Calculated properties

| formula | system | functional | remark | ⁷¹Ga quadrupole coupling C_Q (eQV_zz/h) [MHz] |
|---|---|---|---|---|
| amorphous InGaZnO<sub>4</sub> quenched at 270 K/ps | Ga atom (bonded to 4 O; 3.66 Å from the defect) at an O vacancy (charge 0; the missing O was bonded to 1 In, 1 Ga and 2 Zn; nearest metals In at 1.6 Å, Zn at 1.8 Å, Ga at 2.3 Å, Zn at 2.8 Å and Ga at 3.4 Å) | HSE06 on r²SCAN geometries | such values missed their lab check; a learned potential made the glass | 7.9 |